Simulation summary

compound & case & theory & remark & result \\
\hline
NH$_2$/NH-terminated amorphous Si$_3$N$_4$ (4.3 NH$_2$/nm², 4.3 NH/nm²) & reaction N-[C6H12BO2]* + MoO2Cl2 → N-MoOCl2(O[C6H12BO2])* at a full inhibitor layer of pinacolborane (bound by HBpin + H* → BC6H12O2* + H2; 1.7 per nm²), slab cell with a surface area of 1.16 nm² & HSE06-D3(BJ)//r2SCAN+rVV10 & not checked against measurements; its edge-sharing tetrahedra may be unusually reactive; one patch of a glass that a learned potential made; the slab has a lower form & transition-state energy (relative to the separated reactants) 0.57 eV; activation barrier (from the adsorbed state) 1.65 eV; reaction energy (from the separated reactants to the adsorbed products) -0.70 eV \\
amorphous SiO$_2$ film surface with an areal OH density of 4.1/nm² & reaction O-H* + MoOCl4 → O-MoOCl3* + HCl at a full inhibitor layer of (dimethylamino)trimethylsilane (bound by SiMe3(NMe2) + H* → SiC3H9* + C2H7N; 2.8 per nm²), less one molecule per cell,, slab cell with a surface area of 1.45 nm² & r2SCAN+rVV10 & not checked against measurements; one patch of a glass that a learned potential made; the slab has a lower form & transition-state energy (relative to the separated reactants) 0.31 eV; activation barrier (from the adsorbed state) 0.94 eV; shift of the transition-state energy by the inhibitor (inhibited less uninhibited surface, each at its best site) 0.75 eV; reaction energy (from the separated reactants to the adsorbed products) -0.14 eV; reaction energy (from the separated reactants to the separated products) 0.17 eV \\
pristine W(110) & reaction C6H6N* + H2 → aniline + H* at a full inhibitor layer of aniline (bound by aniline → C6H6N* + ½ H2; 2.0 per nm²), slab cell with a surface area of 1.48 nm² & rev-vdW-DF2//r2SCAN+rVV10 & r2SCAN+rVV10 missed its lab check on layers' densities and losses; a barrierless path may exist; the saddle covers only part of the step & transition-state energy (relative to the separated reactants) -0.04 eV; largest barrier from a minimum on the path itself 1.14 eV \\
amorphous Al$_2$O$_3$ film surface with an areal OH density of 7.2/nm² & reaction O-H* + MoO2Cl2 → O-MoO2Cl* + HCl at a full inhibitor layer of (diethylamino)trimethylsilane (bound by SiMe3(NEt2) + H* → SiC3H9* + C4H11N; 2.7 per nm²), slab cell with a surface area of 1.11 nm² & rev-vdW-DF2//r2SCAN+rVV10 & not checked against measurements; one patch of a glass that a learned potential made; the slab has a lower form & transition-state energy (relative to the separated reactants) 0.34 eV; activation barrier (from the adsorbed state) 0.72 eV; reaction energy (from the separated reactants to the adsorbed products) -0.21 eV; reaction energy (from the separated reactants to the separated products) -0.06 eV \\
amorphous HfO$_2$ film surface with an areal OH density of 6.7/nm² & reaction O-[C3H9Si]* + Hf(NMe2)4 → O-Hf(NMe2)3* + [C3H9Si]NMe2 (Hf(NMe2)4 = tetrakis(dimethylamido)hafnium) at a full inhibitor layer of chlorotrimethylsilane (bound by SiMe3Cl + H* → SiC3H9* + HCl; 2.5 per nm²), slab cell with a surface area of 1.19 nm² & ωB97M-V//r2SCAN+rVV10 & not checked against measurements; an unconfirmed saddle; one patch of a glass that a learned potential made; other bonds change too & transition-state energy (relative to the separated reactants) 0.62 eV; activation barrier (from the adsorbed state) 1.68 eV \\
pristine Ru(0001) & reaction Hf(NMe2)4 → C8H23HfN4* + H* (by C-H scission; Hf(NMe2)4 = tetrakis(dimethylamido)hafnium) at a full inhibitor layer of 3-hexyne (bound by hexyne → C6H9* + ½ H2; 3.2 per nm²), less one molecule per cell,, slab cell with a surface area of 1.57 nm² & optB88-vdW//r2SCAN+rVV10 & not checked against measurements & transition-state energy (relative to the separated reactants) 0.26 eV; activation barrier (from the adsorbed state) 1.11 eV; shift of the transition-state energy by the inhibitor (inhibited less uninhibited surface, each at its best site) 2.99 eV; reaction energy (from the separated reactants to the adsorbed products) -0.16 eV \\